First-principles data

When NbSSe (Pm, no. 6) is calculated with PBE+rVV10L, the computed band gap is 0.00 eV.

We ran PBE+D3(BJ) on the (11-20) wurtzite CuCl surface (thickness t = 7.4 Å) and found that its ionization potential (IP) is 5.31 eV.

When a free-standing 2D crystal of ordered MoSe1.5S0.5 is calculated with rSCAN (remark: doubtful: it includes the strain energy of another functional's geometry), the ΔE_mix vs. isostructural 2D MoS2 and 2D MoSe2 is 2.237 meV per atom.

We ran PBE on a neutral In vacancy (V_{In}) (site 1 of 6) in In6PAs5 (P3m1, no. 156) (pure-element reservoirs, 36-atom supercell) and found that its formation energy is 3.23 eV.

When Au at the Mg position (Au_{Mg}) (site 1 of 2) in ordered Mg0.5Zn0.5O (Pmmm, no. 47) (1 in every 12 substituted) is calculated with revPBE (remark: doubtful: it includes the strain energy of another functional's geometry), the ΔE_sub is 7.30 eV.

We ran PBEsol on the (11-20) surface of Sn3C2Ge (P3m1) (7.5 Å film) and found that its computed smallest direct gap is 0.293 eV.

We ran vdW-DF-C09 on MnGaAlSe4 (R3m) (remark: doubtful: it includes the strain energy of another functional's geometry) and found that its heat of formation is -0.50 eV/atom.

When SrIn3 (P6_3/mmc, no. 194) is calculated with PBEsol (remark: doubtful), the DOS within ~0.2 eV of EF is 0.482 states/eV per atom.